Simulation summary

HSE06 + SOC run on rhombohedral Cd4NaP3 (R-3m, rhombohedral), mobile electrons finished: maximum power factor per unit relaxation time (PF/τ) at room temperature = 1.6 ×10¹⁰ W/(m K² s), maximum power factor per unit relaxation time (PF/τ) at 600 K = 12 ×10¹⁰ W/(m K² s), maximum power factor per unit relaxation time (PF/τ) at 900 K = 35 ×10¹⁰ W/(m K² s)
HSE06 + SOC run on triclinic scandium zirconate (Sc4Zr3O12) (P1, triclinic), mobile electrons finished: maximum power factor per unit relaxation time (PF/τ) at room temperature = 4.2 ×10¹⁰ W/(m K² s), maximum power factor per unit relaxation time (PF/τ) at 600 K = 6.0 ×10¹⁰ W/(m K² s), maximum power factor per unit relaxation time (PF/τ) at 900 K = 7.3 ×10¹⁰ W/(m K² s)
r2SCAN + SOC run on monoclinic La11O24Y5 (C2, monoclinic), hole carriers finished: maximum power factor per unit relaxation time (PF/τ) at room temperature = 3.7 ×10¹⁰ W/(m K² s), maximum power factor per unit relaxation time (PF/τ) at 600 K = 5.5 ×10¹⁰ W/(m K² s), maximum power factor per unit relaxation time (PF/τ) at 900 K = 6.5 ×10¹⁰ W/(m K² s)
r2SCAN + SOC run on Sr3CaO4 (Pm-3m), electrons finished: maximum power factor per unit relaxation time (PF/τ) at room temperature = 11 ×10¹⁰ W/(m K² s), maximum power factor per unit relaxation time (PF/τ) at 600 K = 30 ×10¹⁰ W/(m K² s), maximum power factor per unit relaxation time (PF/τ) at 900 K = 55 ×10¹⁰ W/(m K² s)
HSE06 + SOC run on Na3As (P63/mmc), holes finished: maximum power factor per unit relaxation time (PF/τ) at room temperature = 11 ×10¹⁰ W/(m K² s), maximum power factor per unit relaxation time (PF/τ) at 600 K = 31 ×10¹⁰ W/(m K² s), maximum power factor per unit relaxation time (PF/τ) at 900 K = 51 ×10¹⁰ W/(m K² s)
r2SCAN + SOC run on Au2B2SeS3 (C2), holes finished: maximum power factor divided by relaxation time at room temperature with a Seebeck coefficient magnitude of at least 100 μV/K = 4.0 ×10¹⁰ W/(m K² s)
HSE06 + SOC run on monoclinic CuOSbSe2Sr (P21/m, monoclinic), hole carriers finished: maximum power factor per unit relaxation time (PF/τ) at room temperature = 14 ×10¹⁰ W/(m K² s), maximum power factor per unit relaxation time (PF/τ) at 600 K = 28 ×10¹⁰ W/(m K² s), maximum power factor per unit relaxation time (PF/τ) at 900 K = 38 ×10¹⁰ W/(m K² s)
r2SCAN + SOC run on B6O (R-3m), electrons finished: maximum power factor per unit relaxation time (PF/τ) at room temperature = 2.4 ×10¹⁰ W/(m K² s), maximum power factor per unit relaxation time (PF/τ) at 600 K = 6.7 ×10¹⁰ W/(m K² s), maximum power factor per unit relaxation time (PF/τ) at 900 K = 12 ×10¹⁰ W/(m K² s)
HSE06 + SOC run on InGaAs2 (I-42d), electrons finished: maximum power factor per unit relaxation time (PF/τ) at room temperature = 0.83 ×10¹⁰ W/(m K² s), maximum power factor per unit relaxation time (PF/τ) at 600 K = 2.3 ×10¹⁰ W/(m K² s), maximum power factor per unit relaxation time (PF/τ) at 900 K = 5.3 ×10¹⁰ W/(m K² s)
HSE06 + SOC run on CaSn4Se5 (Immm), holes finished: maximum power factor per unit relaxation time (PF/τ) at room temperature = 5.2 ×10¹⁰ W/(m K² s), maximum power factor per unit relaxation time (PF/τ) at 600 K = 16 ×10¹⁰ W/(m K² s), maximum power factor per unit relaxation time (PF/τ) at 900 K = 32 ×10¹⁰ W/(m K² s)
HSE06 + SOC run on Ba3Zr2TiO9 (P-3m1), electrons finished: maximum power factor per unit relaxation time (PF/τ) at room temperature = 19 ×10¹⁰ W/(m K² s), maximum power factor per unit relaxation time (PF/τ) at 600 K = 56 ×10¹⁰ W/(m K² s), maximum power factor per unit relaxation time (PF/τ) at 900 K = 86 ×10¹⁰ W/(m K² s)
HSE06 + SOC run on trigonal mercury oxide (HgO) (P3221, trigonal), mobile electrons finished: maximum power factor per unit relaxation time (PF/τ) at room temperature = 7.2 ×10¹⁰ W/(m K² s), maximum power factor per unit relaxation time (PF/τ) at 600 K = 17 ×10¹⁰ W/(m K² s), maximum power factor per unit relaxation time (PF/τ) at 900 K = 29 ×10¹⁰ W/(m K² s)
HSE06 + SOC run on Al2S3 (I41/amd), electrons finished: maximum power factor divided by relaxation time at room temperature with a Seebeck coefficient magnitude of at least 100 μV/K = 6.1 ×10¹⁰ W/(m K² s)
r2SCAN + SOC run on monoclinic FMo2O7Sc (P2/c, monoclinic), mobile electrons finished: maximum power factor per unit relaxation time (PF/τ) at room temperature = 9.0 ×10¹⁰ W/(m K² s), maximum power factor per unit relaxation time (PF/τ) at 600 K = 16 ×10¹⁰ W/(m K² s), maximum power factor per unit relaxation time (PF/τ) at 900 K = 22 ×10¹⁰ W/(m K² s)
r2SCAN + SOC run on GaGeSb (P-3m1), electrons (remark: The undoped crystal's own electrons and holes change the coefficient by 10 μV/K or more up to 10²⁰ per cm³ at 300 K, up to 10²⁰ at 600 K and up to 10²⁰ at 900 K, and the second set's often at heavier doping and lower temperature too. Those values, of which some even have their sign reversed, hang on the overlap, and on giving electrons and holes the same relaxation time. r2SCAN can close a real gap. HSE06 gives these bands no gap) finished: maximum power factor per unit relaxation time (PF/τ) at room temperature = 4.0 ×10¹⁰ W/(m K² s), maximum power factor per unit relaxation time (PF/τ) at 600 K = 16 ×10¹⁰ W/(m K² s), maximum power factor per unit relaxation time (PF/τ) at 900 K = 34 ×10¹⁰ W/(m K² s)
HSE06 + SOC run on Na5H7Se4O18 (P-1), holes (remark: The holes are so heavy that they may hop rather than move in bands, which the calculation assumes) finished: maximum power factor per unit relaxation time (PF/τ) at room temperature = 7.4 ×10¹⁰ W/(m K² s), maximum power factor per unit relaxation time (PF/τ) at 600 K = 6.4 ×10¹⁰ W/(m K² s), maximum power factor per unit relaxation time (PF/τ) at 900 K = 5.5 ×10¹⁰ W/(m K² s)